At the r2SCAN level, orthorhombic zinc silicon nitride (space group Pna21, #33) shows a κL along the highest-κ direction at 300 K (r2SCAN, BTE) of 61.84 W/m·K.
According to r²SCAN+rVV10, Cu2InAlSe4 (copper indium aluminum selenide) (space group I-4, #82) (temperature: 300, grain: 20) has a κL along the highest-κ direction at 300 K (r2SCAN, BTE) of 5.44 W/m·K, a r2SCAN-BTE orientationally averaged lattice thermal conductivity at 300 K in the isotopically pure limit of 5.44 W/m·K, a four-phonon contribution to the total scattering rate of heat-carrying phonons at 300 K (BTE, r2SCAN) of 17.0 %, a mean free path above which phonons carry half of the heat at 300 K (Boltzmann transport, r²SCAN) of 173.5 nm, an a-axis lattice thermal conductivity at 300 K (r2SCAN, phonon BTE) of 5.38 W/m·K and a lattice thermal cond. κ_latt ∥ b (T = 300 K, r2SCAN, Boltzmann eq.) of 5.38 W/m·K.
According to r2SCAN, AlAsGaP (space group R3m, #160) (temperature: 300) has a κL along the highest-κ direction at 300 K (r2SCAN, BTE) of 51.70 W/m·K, a r2SCAN-BTE orientationally averaged lattice thermal conductivity at 300 K in the isotopically pure limit of 48.43 W/m·K, a four-phonon contribution to the total scattering rate of heat-carrying phonons at 300 K (BTE, r2SCAN) of 8.2 %, a mean free path above which phonons carry half of the heat at 300 K (Boltzmann transport, r²SCAN) of 178.9 nm, an a-axis lattice thermal conductivity at 300 K (r2SCAN, phonon BTE) of 51.70 W/m·K and a lattice thermal cond. κ_latt ∥ b (T = 300 K, r2SCAN, Boltzmann eq.) of 51.70 W/m·K.
According to r2SCAN, SSe2TeZn4 (space group I-42m, #121) has a κL along the highest-κ direction at 300 K (r2SCAN, BTE) of 12.89 W/m·K and an increase in κL from natural abundance to isotopically pure at 300 K in r2SCAN of 4.5 %.